DFT-r2SCAN predicts that a Ga atom (bonded to 5 O; 3.90 Å from the defect) at an O vacancy (charge 0; the missing O was bonded to 4 In; nearest metals In at 1.7 Å, In at 1.9 Å, In at 2.4 Å, In at 2.7 Å and In at 3.6 Å) in amorphous indium gallium zinc oxide with an atomic ratio of In:Ga:Zn = 2:1:1 (remark: not checked against measurements; a learned potential made the glass; with the core hole its sign may differ) has an initial-state contribution to the Ga 1s binding energy shift from the average over Ga atoms in the defect-free film of -0.18 eV and an initial-state ΔBE(Ga 1s) vs. the same atom without the defect of 0.18 eV.
DFT-r2SCAN gives a Ga atom (bonded to 4 O and 1 H; to 5 O without the defect; 1.87 Å from the defect) at an O vacancy holding one H (charge +1; as H on metal; the missing O was bonded to 1 In, 2 Ga and 1 Zn; nearest metals Ga at 2.0 Å, Ga at 2.2 Å, Zn at 2.2 Å, In at 2.6 Å and Ga at 2.9 Å) in amorphous indium gallium zinc oxide with an atomic ratio of In:Ga:Zn = 2:3:1 (remark: not checked against measurements; a learned potential made the glass; includes a lasting rearrangement of the glass; without the cell's charged background, about 0.2 eV higher per unit of positive charge; with the core hole its sign may differ) an initial-state contribution to the Ga 1s binding energy shift from the average over Ga atoms in the defect-free film of 0.30 eV and an initial-state ΔBE(Ga 1s) vs. the same atom without the defect of 0.49 eV.
DFT-r2SCAN predicts that a Ga atom (bonded to 4 O; 3.79 Å from the defect) at an O vacancy (charge +2; the missing O was bonded to 2 Ga and 1 Zn; nearest metals Zn at 2.6 Å, Ga at 2.9 Å, Ga at 3.0 Å, Ga at 3.1 Å and Ga at 3.2 Å) in gallium zinc oxide (amorphous, 2 Ga per 1 Zn) (remark: not checked against measurements; a learned potential made the glass; without the cell's charged background, about 0.2 eV higher per unit of positive charge; with the core hole its sign may differ) has an initial-state contribution to the Ga 1s binding energy shift from the average over Ga atoms in the defect-free film of -0.34 eV and an initial-state ΔBE(Ga 1s) vs. the same atom without the defect of 0.11 eV.
DFT-r2SCAN predicts that a Ga atom (neighbours O at 1.81, 1.81 and 1.97 Å; H at 1.58 Å; nearest metal In at 2.91 Å; 1.58 Å from the defect) at an O vacancy holding one H (charge +1; as H on metal; the missing O was bonded to 1 In, 1 Ga and 1 Zn; nearest metals Ga at 2.0 Å, Zn at 2.0 Å, In at 2.2 Å, In at 3.2 Å and In at 3.3 Å) in amorphous In-Ga-Zn oxide (In:Ga:Zn = 4:2:3) (remark: not checked against measurements; a learned potential made the glass; includes a lasting rearrangement of the glass; without the cell's charged background, about 0.2 eV higher per unit of positive charge; with the core hole its sign may differ) has an initial-state contribution to the Ga 1s binding energy shift from the average over Ga atoms in the defect-free film of 0.51 eV and an initial-state ΔBE(Ga 1s) vs. the same atom without the defect of 0.46 eV.